Calculated properties

SnIn2S2Te2 (R3m, no. 160) by HISS => electronic density of states near the Fermi level (within about 0.2 eV) 0.217 states/eV per atom
Ba2Sr2Pd (P4/mmm, no. 123) by GGA-PBEsol => electronic density of states near the Fermi level (within about 0.2 eV) 0.804 states/eV per atom, GH 10.39 GPa, Young's modulus E in the Hill approximation 26.34 GPa, elastic constant C11 34.48 GPa, elastic constant C12 11.00 GPa, elastic constant C13 10.59 GPa